Calculated properties

According to MS-B86bl, Zn$_2$Ge in Fm$\bar{3}$m, no. 225 has a formation enthalpy of 0.09 eV atom⁻¹.

According to WC, CdPt$_2$Fe in P4/mmm, no. 123 (remark: doubtful: it includes the strain energy of another functional's geometry) has a formation enthalpy of -0.28 eV atom⁻¹.

According to SevenNet-0 (machine-learned potential), Rh$_3$NiMn$_2$Sc$_2$ in Fmmm, no. 69 has a formation enthalpy of -0.56 eV atom⁻¹.

At the AM05 level, PdGeTe in F$\bar{4}$3m, no. 216 shows a formation enthalpy of -0.25 eV atom⁻¹.

According to HSE06 hybrid DFT, AlTi$_2$N in R3m, no. 160 (remark: doubtful: it includes the strain energy of another functional's geometry) has a formation enthalpy of -1.24 eV atom⁻¹.

At the PET-MAD-S 1.6 (machine-learned potential) level, Al$_2$Ga$_2$PAs$_3$ in Pmm2, no. 25 shows a formation enthalpy of -0.55 eV atom⁻¹.

According to r2SCAN meta-GGA, InRhPtHf in F$\bar{4}$3m, no. 216 has a formation enthalpy of -0.85 eV atom⁻¹.

At the r2SCAN meta-GGA level, EuMn2P2 in P-3m1, #164 (remark: doubtful) shows a formation enthalpy of -0.90 eV atom⁻¹.

At the r2SCAN meta-GGA level, Al$_2$Ni$_2$RuGe in I4/mmm, no. 139 shows a formation enthalpy of -0.50 eV atom⁻¹.

According to DFT-LDA, PtHf$_2$S$_4$Se$_2$ in P3m1, no. 156 (remark: doubtful: it includes the strain energy of another functional's geometry) has a formation enthalpy of -1.22 eV atom⁻¹.

According to WC, Mg$_2$AsCl in P4/mmm, no. 123 has a formation enthalpy of -0.96 eV atom⁻¹.

At the HSE06 hybrid DFT level, SnAu$_3$CaGe in P$\bar{6}$m2, no. 187 shows a formation enthalpy of -0.23 eV atom⁻¹.